Simulation summary

Crystal & Space group & Theory & Result \\
\hline
ZrCu4Al & P6/mmm & r2SCAN & average partial charge on zirconium by Bader partitioning 1.59 e; average partial charge on copper by Bader partitioning -0.65 e; average partial charge on aluminum by Bader partitioning 1.01 e \\
Y$_{3}$MgZn$_{8}$ & R3m & r2SCAN & average partial charge on yttrium by Bader partitioning 1.47 e; average partial charge on magnesium by Bader partitioning 1.48 e; average partial charge on zinc by Bader partitioning -0.73 e \\
Ti & P6$_{3}$/mmc & r2SCAN & average partial charge on titanium by Bader partitioning 0.02 e \\
ScAg$_{2}$Sn & Pmmn & r2SCAN & average partial charge on scandium by Bader partitioning 1.53 e; average partial charge on silver by Bader partitioning -0.47 e; average partial charge on tin by Bader partitioning -0.59 e \\
Nb$_{2}$RhIr & P4/mmm & r2SCAN & average partial charge on niobium by Bader partitioning 1.14 e; average partial charge on rhodium by Bader partitioning -0.89 e; average partial charge on iridium by Bader partitioning -1.38 e \\
C$_{10}$H$_{16}$N$_{2}$O$_{8}$Pd & P1 & r²SCAN+rVV10 & average partial charge on nitrogen by Bader partitioning -1.09 e; average partial charge on hydrogen by Bader partitioning 0.24 e; average partial charge on palladium by Bader partitioning 0.84 e; average partial charge on carbon by Bader partitioning 0.73 e; average partial charge on oxygen by Bader partitioning -1.23 e \\
FeGaF5 & Immm & r²SCAN+U & average partial charge on iron by Bader partitioning 1.63 e; average partial charge on gallium by Bader partitioning 2.24 e; average partial charge on fluorine by Bader partitioning -0.77 e \\
Na$_{2}$Sc$_{2}$HfSe$_{6}$ & C2/m & r²SCAN+rVV10 & average partial charge on sodium by Bader partitioning 0.86 e; average partial charge on scandium by Bader partitioning 1.81 e; average partial charge on hafnium by Bader partitioning 2.13 e; average partial charge on selenium by Bader partitioning -1.24 e \\